DFT results

1. Si [Fd-3m], Te on Si's site at the perfect screw dislocation, Burgers vector 1/2⟨110⟩, line along ⟨110⟩, core structure: glide set, reconstructed with a double period, one defect per 15.4 Å of line: HSE06 on r2SCAN geometries (remark: the same calculation in r2SCAN missed its lab check) Eb to the dislocation (Eb > 0 attractive), EF at midgap, q_core = +1, q_bulk = +2 0.79 eV, dislocation binding energy of the defect with charge +2, positive if attractive 0.44 eV, dislocation binding energy of the defect with charge +1, positive if attractive 0.98 eV, dislocation binding energy of the defect with charge 0, positive if attractive 1.36 eV
2. InP [F-43m], Sn on In's site at the In core of the 90° Shockley partial, Burgers vector 1/6⟨112⟩, line along ⟨110⟩, glide plane (111), core structure: glide set, with the double-period reconstruction, one defect per 16.7 Å of line: HSE06 on r2SCAN geometries (remark: the same calculation in r2SCAN missed its lab check in Si; includes the potential of a charged line, which depends on the cell) dislocation binding energy of the defect with charge +1, positive if attractive 0.84 eV
3. cubic gallium monoarsenide [#216], Te substituting for As at the As-core 60° perfect dislocation, Burgers vector 1/2⟨110⟩, line along ⟨110⟩, glide plane (111), core structure: glide set, with a 5/7 ring and a single period, one defect per 16.0 Å of line: HSE06 on r2SCAN geometries (remark: the same calculation in r2SCAN missed its lab check in Si; includes the potential of a charged line, which depends on the cell) dislocation binding energy of the defect with charge +1, positive if attractive 0.37 eV
4. cubic carborundum [#216], substitutional In on the Si site at the Si-core 90° Shockley partial, Burgers vector 1/6⟨112⟩, line along ⟨110⟩, glide plane (111), core structure: glide set, with the double-period reconstruction, one defect per 12.3 Å of line: HSE06 on r2SCAN geometries (remark: the same calculation in r2SCAN missed its lab check in Si) Eb to the dislocation (Eb > 0 attractive), EF at midgap, q_core = +1, q_bulk = -1 1.31 eV, dislocation binding energy of the defect with charge +1, positive if attractive 3.04 eV, dislocation binding energy of the defect with charge -1, positive if attractive 1.21 eV